Simulation summary

The substitutional In-Ni pair (both on Ag sites) in Ag (space group Fm-3m) (108-site supercell, pair separation 4.12 Å, lattice-site separation 4.11 Å, 4 common host neighbors) was studied in r2SCAN, where its magnetic moment of In equals 0.00 μB and its magnetic moment of Ni equals 0.00 μB.